MgHfO3 [R3c], at 600 K; DFT (r2SCAN); phonon thermal conductivity (κph) 5.4 W m⁻¹ K⁻¹; isotopically pure κph 5.4 W m⁻¹ K⁻¹; polycrystalline lattice thermal conductivity (100 nm grain size) 3.9 W m⁻¹ K⁻¹; phonon thermal diffusivity Dph 1.6 mm²/s; constant-volume heat capacity 3.38 MJ/(m³ K); specific-heat-weighted anharmonic phonon linewidth in percent of frequency 3.2
cubic Cs3P6N11 [P4132], for T = 300 K; DFT (r2SCAN); phonon thermal conductivity (κph) 3.1 W m⁻¹ K⁻¹; isotopically pure κph 3.1 W m⁻¹ K⁻¹; polycrystalline lattice thermal conductivity (100 nm grain size) 2.2 W m⁻¹ K⁻¹; phonon thermal diffusivity Dph 1.9 mm²/s; constant-volume heat capacity 1.63 MJ/(m³ K); specific-heat-weighted anharmonic phonon linewidth in percent of frequency 0.73
hexagonal Pt3CrO8 [P63mc], for T = 600 K; DFT (r2SCAN); lattice thermal conductivity κL in the a direction 18 W m⁻¹ K⁻¹; lattice contribution to the b-axis thermal conductivity 18 W m⁻¹ K⁻¹; LTC along the c-axis 9.3 W m⁻¹ K⁻¹
Sr2NH [R-3m], at 300 K; DFT (r2SCAN); lattice thermal conductivity κL in the a direction 8.8 W m⁻¹ K⁻¹; lattice contribution to the b-axis thermal conductivity 8.8 W m⁻¹ K⁻¹; LTC along the c-axis 4.2 W m⁻¹ K⁻¹